Simulation summary

rhombohedral CaBiSeS (No. 160); HSE12s; density of states within about 0.2 eV of the Fermi energy: 0.487 states/eV per atom; Fermi-surface average of vF: 4.567 10⁵ m/s